With HSE06, we obtain for a neutral Zn vacancy (site 2 of 5) in CdZn5O6 in Cm (24-atom cell) a computed largest spacing between adjacent energy levels near the Fermi level of 1.306 eV, a computed energy gap between occupied and unoccupied states of 0.092 eV, a total spin magnetic moment of the cell of 2 μ_B and a largest local magnetic moment (spin contribution) of 0.499 μ_B.
With r2SCAN+rVV10, we obtain for a lead-on-gallium substitution (Pb_Ga) in ordered LiIn₀.₅Ga₀.₅S₂ in I-4 (1 in 4) (remark: doubtful: the moment doesn't fit the electron count, so bands are partly filled on this k-mesh) a total spin magnetic moment of the cell of 0.778 μ_B and a largest local magnetic moment (spin contribution) of 0.127 μ_B.
With HSE03, we obtain for the (11-20) surface of TaMo2C in P63/mmc (4.5 Å film) a vacuum work function of 3.91 eV.
Calculations on a neutral Zn-on-Cd antisite in CdHgZn2S4 in Pm (32-atom cell) with AM05 yield a computed largest spacing between adjacent energy levels near the Fermi level of 0.960 eV and a computed energy gap between occupied and unoccupied states of 0.960 eV.
Calculations on ordered Hf₂.₅Zr₀.₅Se₄ in P1 with PBEsol yield an atomic volume of 21.3 Å3/atom.
With MACE-MPA-0 (machine-learned potential), we obtain for Mg₃IrGa₃Ge₂ in P-62m a compression modulus of 69 GPa.
With PBEsol, we obtain for a 2D sheet of CoFCl an ionisation energy of 5.85 eV.
With LDA, we obtain for zirconium on a lattice site (Zr_Au) in face-centered cubic Au (1 in 27) a DOS near EF (about ±0.4 eV) of 0.396 states/eV per atom.
With GW (G0W0 from r2SCAN), we obtain for Ca2PtO4 in Pbam a computed band gap of 2.83 eV.
Calculations on Cu₈Al in I4/mmm with PBEsol yield a compression modulus of 161 GPa.
With r2SCAN, we obtain for a neutral titanium vacancy (V_Ti) in TiAl₂ in P6₃/mmc (36-atom cell, Ti-rich) a formation enthalpy of 3.11 eV.
Calculations on NiCoAl₅ in P4/mmm with MS2 yield a DOS near EF (about ±0.4 eV) of 0.339 states/eV per atom.
Calculations on a neutral oxygen vacancy (V_O) (next to 5 Li and 1 Ta) in Li₃TaO₄ in C2/m (48-atom cell, from the pure elements) with optB88-vdW (remark: doubtful: it includes the strain energy of another functional's geometry) yield a formation enthalpy of 6.23 eV.
With r2SCAN, we obtain for a (010)-oriented AgCo₂NiF₈ surface in Cmmm (10.2 Å film) (remark: not the ground state) a largest local magnetic moment (spin contribution) of 2.935 μ_B.
With LAK, we obtain for a neutral Cr-on-Si antisite in Nb2Cr3Si in R-3m (24-atom cell) a DOS near EF (about ±0.4 eV) of 0.662 states/eV per atom.
With PBEsol, we obtain for a germanium-on-sulfur substitution (Ge_S) (site 1 of 3) in 6H-ZnS (1 in 24) a substitution energy E_sub of 4.03 eV.
Calculations on a phosphorus-on-oxygen substitution (P_O) (site 2 of 3) in Sr₂Sn₃O₈ in C2/m (1 in 16) with SCAN+rVV10 yield a total spin magnetic moment of the cell of 1 μ_B and a largest local magnetic moment (spin contribution) of 0.366 μ_B.
Calculations on Y₃GaO in Pm-3m with r2SCAN yield a lattice constant a of 4.688 Å.
With optPBE-vdW, we obtain for Fr₂NaFeCl₆ in Fm-3m (remark: doubtful: it includes the strain energy of another functional's geometry) an E_f of -1.71 eV per atom.
Calculations on a (010)-oriented TiNiCu₂ surface in P2₁/m (7.5 Å film) with r2SCAN+rVV10 yield a vacuum work function of 4.18 eV.
With r2SCAN, we obtain for the (100) surface of SnGeTe2 in Fdd2 (15.1 Å film) an ionisation energy of 4.58 eV.
With HSE06, we obtain for a (10-10)-oriented Zr₂Ni₄ZnAl surface in P-3m1 (3.5 Å film) (remark: doubtful: it includes the strain energy of another functional's geometry) a surface energy σ of 2.43 J/m2.
With HSE06+D3(BJ), we obtain for an antimony-on-zirconium substitution (Sb_Zr) in ZrS₂ in P6₃mc (1 in 8) (remark: doubtful: it includes the strain energy of another functional's geometry) a substitution energy E_sub of 5.00 eV.
With MACE-MPA-0 (machine-learned potential), we obtain for substitutional K on the Rb site (4-fold site) in PdRb2O2 in Cmc21, no. 36 (1 out of 12) a substitution energy E_sub of -0.17 eV.